DFT results

vacancy-ordered double perovskite Rb2SnBr6 in Fm-3m | r2SCAN+rVV10 | field gradient Vzz (Rb) 0.00 ×10²¹ V/m² | field gradient Vzz (Sn) 0.00 ×10²¹ V/m² | field gradient Vzz (Br) 35.4 ×10²¹ V/m² | field gradient's asymmetry (Br) 0.00 | quadrupole coupling size (Br) 264 MHz | highest NQR line (Br) 132 MHz
Ce8TaS17 in C2/m | r²SCAN | field gradient Vzz (Ta) -9.30 ×10²¹ V/m² | field gradient's asymmetry (Ta) 0.86 | quadrupole coupling size (Ta) 713 MHz | highest NQR line (Ta) 141 MHz
Sc3RuAg2 in P4/mmm | r²SCAN | field gradient Vzz (Ru) 5.11 ×10²¹ V/m² | field gradient's asymmetry (Ru) 0.00 | quadrupole coupling size (Ru) 56.8 MHz | highest NQR line (Ru) 17.1 MHz | field gradient Vzz (Ag) -2.21 ×10²¹ V/m² | field gradient's asymmetry (Ag) 0.00
LaTcO4Cl in C2/m | r²SCAN | field gradient Vzz (La) 6.33 ×10²¹ V/m² | field gradient's asymmetry (La) 0.54 | quadrupole coupling size (La) 31.5 MHz | highest NQR line (La) 6.56 MHz | field gradient Vzz (Tc) -13.7 ×10²¹ V/m² | field gradient's asymmetry (Tc) 0.45
Fr2HF in I4_1/amd | r2SCAN+rVV10 | field gradient Vzz (F) -0.35 ×10²¹ V/m² | field gradient's asymmetry (F) 0.00
Mg4IrBi in C2/c | r²SCAN | field gradient Vzz (Bi) 5.34 ×10²¹ V/m² | field gradient's asymmetry (Bi) 0.41 | quadrupole coupling size (Bi) 54.4 MHz | highest NQR line (Bi) 8.95 MHz
Cu2(dobdc) (C8H2Cu2O6) | r2SCAN+rVV10 | field gradient Vzz (Cu) -8.40 ×10²¹ V/m² | field gradient's asymmetry (Cu) 0.61 | quadrupole coupling size (Cu) 44.7 MHz | highest NQR line (Cu) 23.7 MHz | field gradient Vzz (H) 2.90 ×10²¹ V/m² | field gradient's asymmetry (H) 0.05
Ca2RhAg3 in R-3m | r²SCAN | field gradient Vzz (Ca) 0.90 ×10²¹ V/m² | field gradient's asymmetry (Ca) 0.00 | quadrupole coupling size (Ca) 0.888 MHz | highest NQR line (Ca) 0.190 MHz | field gradient Vzz (Rh) -8.33 ×10²¹ V/m² | field gradient's asymmetry (Rh) 0.00
LiInPaSe3 in P2_1/m | r2SCAN+rVV10 | field gradient Vzz (Li) 0.046 ×10²¹ V/m² | field gradient's asymmetry (Li) 0.47 | quadrupole coupling size (Li) 0.044 MHz | highest NQR line (Li) 0.023 MHz | field gradient Vzz (In) 2.46 ×10²¹ V/m² | field gradient's asymmetry (In) 0.99
TiSi2O6 in Pbca | r²SCAN | field gradient Vzz (Ti) -1.98 ×10²¹ V/m² | field gradient's asymmetry (Ti) 0.70 | quadrupole coupling size (Ti) 11.8 MHz | highest NQR line (Ti) 2.40 MHz
Zr2ZnAl in I4/mmm | r²SCAN | field gradient Vzz (Zr) 3.03 ×10²¹ V/m² | field gradient's asymmetry (Zr) 0.00 | quadrupole coupling size (Zr) 12.9 MHz | highest NQR line (Zr) 3.87 MHz | field gradient Vzz (Zn) -3.17 ×10²¹ V/m² | field gradient's asymmetry (Zn) 0.00
MgNi4O5(O2)2 in P2/c | r2SCAN+U | field gradient Vzz (Mg) -1.40 ×10²¹ V/m² | field gradient's asymmetry (Mg) 0.52 | quadrupole coupling size (Mg) 6.76 MHz | highest NQR line (Mg) 1.93 MHz
Cr2MnCo in P4mm | r²SCAN | field gradient Vzz (Mn) -0.81 ×10²¹ V/m² | field gradient's asymmetry (Mn) 0.00 | quadrupole coupling size (Mn) 6.43 MHz | highest NQR line (Mn) 1.93 MHz | field gradient Vzz (Co) 0.93 ×10²¹ V/m² | field gradient's asymmetry (Co) 0.00
Cs2TeO4 in Pnma | r²SCAN | field gradient Vzz (Te) -1.34 ×10²¹ V/m² | field gradient's asymmetry (Te) 0.97
Ca2Pt5Be4 in Fmmm | r²SCAN | field gradient Vzz (Ca) 2.29 ×10²¹ V/m² | field gradient's asymmetry (Ca) 0.79 | quadrupole coupling size (Ca) 2.25 MHz | highest NQR line (Ca) 0.451 MHz | field gradient Vzz (Be) -0.47 ×10²¹ V/m² | field gradient's asymmetry (Be) 0.74
HfMoAs4 in Cm | r²SCAN | field gradient Vzz (Hf) -8.05 ×10²¹ V/m² | field gradient's asymmetry (Hf) 0.24 | quadrupole coupling size (Hf) 656 MHz | highest NQR line (Hf) 140 MHz | field gradient Vzz (Mo) -7.52 ×10²¹ V/m² | field gradient's asymmetry (Mo) 0.74
NiRu3As4 in Pm | r²SCAN | field gradient Vzz (Ni) 2.78 ×10²¹ V/m² | field gradient's asymmetry (Ni) 0.12 | quadrupole coupling size (Ni) 10.9 MHz | highest NQR line (Ni) 5.46 MHz
LiCe2HO3 in Immm | r²SCAN | field gradient Vzz (Li) -0.28 ×10²¹ V/m² | field gradient's asymmetry (Li) 0.49 | quadrupole coupling size (Li) 0.275 MHz | highest NQR line (Li) 0.143 MHz | field gradient Vzz (H) 0.26 ×10²¹ V/m² | field gradient's asymmetry (H) 0.16
HfCrIn5 in P4/mmm | r²SCAN | field gradient Vzz (Hf) -4.36 ×10²¹ V/m² | field gradient's asymmetry (Hf) 0.00 | quadrupole coupling size (Hf) 355 MHz | highest NQR line (Hf) 76.1 MHz
Sc3Pd4Si4 in Immm | r²SCAN | field gradient Vzz (Pd) -5.03 ×10²¹ V/m² | field gradient's asymmetry (Pd) 0.03 | quadrupole coupling size (Pd) 80.3 MHz | highest NQR line (Pd) 24.1 MHz
Ba3Rh4Sn4 in I-43m | r²SCAN | field gradient Vzz (Ba) -24.3 ×10²¹ V/m² | field gradient's asymmetry (Ba) 0.00 | quadrupole coupling size (Ba) 139 MHz | highest NQR line (Ba) 69.5 MHz | field gradient Vzz (Rh) -0.93 ×10²¹ V/m² | field gradient's asymmetry (Rh) 0.00
Fe2CoRuSb8 in P2/m | r²SCAN | field gradient Vzz (Ru) 14.1 ×10²¹ V/m² | field gradient's asymmetry (Ru) 0.70 | quadrupole coupling size (Ru) 156 MHz | highest NQR line (Ru) 43.5 MHz
YScNi2Al4 in Amm2 | r²SCAN | field gradient Vzz (Y) -6.99 ×10²¹ V/m² | field gradient's asymmetry (Y) 0.97 | field gradient Vzz (Sc) -3.38 ×10²¹ V/m² | field gradient's asymmetry (Sc) 0.49 | quadrupole coupling size (Sc) 18.0 MHz | highest NQR line (Sc) 3.76 MHz
Hf4MnRu3 in P4/mmm | r²SCAN | field gradient Vzz (Mn) 1.19 ×10²¹ V/m² | field gradient's asymmetry (Mn) 0.00 | quadrupole coupling size (Mn) 9.51 MHz | highest NQR line (Mn) 2.85 MHz
GaRh5S8 in F-43m | r²SCAN | field gradient Vzz (Ga) 0.46 ×10²¹ V/m² | field gradient's asymmetry (Ga) 0.00 | quadrupole coupling size (Ga) 1.89 MHz | highest NQR line (Ga) 0.946 MHz
K2Zr3OF12 in R-3m | r²SCAN | field gradient Vzz (Zr) -7.33 ×10²¹ V/m² | field gradient's asymmetry (Zr) 0.53 | quadrupole coupling size (Zr) 31.2 MHz | highest NQR line (Zr) 8.92 MHz | field gradient Vzz (O) 0.096 ×10²¹ V/m² | field gradient's asymmetry (O) 0.00
RaGdB12 in P4/mmm | r²SCAN | field gradient Vzz (Ra) -1.38 ×10²¹ V/m² | field gradient's asymmetry (Ra) 0.12 | field gradient Vzz (Gd) -0.64 ×10²¹ V/m² | field gradient's asymmetry (Gd) 0.88 | quadrupole coupling size (Gd) 19.5 MHz | highest NQR line (Gd) 10.9 MHz
BaSrS2 in R-3m | r2SCAN+rVV10 | field gradient Vzz (Ba) -2.74 ×10²¹ V/m² | field gradient's asymmetry (Ba) 0.00 | quadrupole coupling size (Ba) 15.6 MHz | highest NQR line (Ba) 7.81 MHz | field gradient Vzz (Sr) 1.08 ×10²¹ V/m² | field gradient's asymmetry (Sr) 0.00
LaMgGeF in P4/nmm | r²SCAN | field gradient Vzz (F) -0.031 ×10²¹ V/m² | field gradient's asymmetry (F) 0.00
Sr2Ca6IrAg in Fm-3m | r²SCAN | field gradient Vzz (Sr) 0.00 ×10²¹ V/m² | field gradient Vzz (Ca) -3.78 ×10²¹ V/m² | field gradient's asymmetry (Ca) 0.00 | quadrupole coupling size (Ca) 3.73 MHz | highest NQR line (Ca) 0.799 MHz | field gradient Vzz (Ir) 0.00 ×10²¹ V/m²
Fr3RhF7 in P4/mbm | r²SCAN | field gradient Vzz (Rh) -24.1 ×10²¹ V/m² | field gradient's asymmetry (Rh) 0.02
GaCrSbO6 in P42nm | r2SCAN+U | field gradient Vzz (Ga) 2.43 ×10²¹ V/m² | field gradient's asymmetry (Ga) 0.05 | quadrupole coupling size (Ga) 10.1 MHz | highest NQR line (Ga) 5.03 MHz | field gradient Vzz (Cr) -9.91 ×10²¹ V/m² | field gradient's asymmetry (Cr) 0.30